Calculated properties

Compound & Symmetry & System & Method & Remark & Surface energy σ [J/m²] \\
\hline
TiIrPt(11-20) surface & P6₃/mmc, No. 194 & thickness t = 8.7 Å & r2SCAN+D3(BJ)-ATM+SOC & doubtful: it includes the strain energy of another functional's geometry & 2.3 \\
VSn(101) surface & I4/mmm, No. 139 & thickness t = 12.4 Å & PET-OMat-S (machine-learned potential) & - & 1.3 \\
CaLaPt4In2 & P-6m2 & (11-20) surface, 11.5 Å film & HISS & doubtful: it includes the strain energy of another functional's geometry & 1.1 \\
InAl2NAs2 & P3m1 & (11-20) surface, 7.7 Å film & PET-OMat-S (machine-learned potential) & - & 0.6 \\
AuAg₃In(11-20) surface & R3m, No. 160 & thickness t = 8.9 Å & HSE06 & doubtful: it includes the strain energy of another functional's geometry & 0.6 \\
GaAl₂As₃(10-10) surface & P6₃mc, No. 186 & thickness t = 6.9 Å & LDA & doubtful: it includes the strain energy of another functional's geometry & 0.7 \\
MgTiN2 & R-3m & (11-20) surface, 13.5 Å film & r²SCAN & - & 2.6 \\
Cr₂NiB₂(010) surface & Immm, No. 71 & thickness t = 10.8 Å & HISS & doubtful: it includes the strain energy of another functional's geometry & 3.7 \\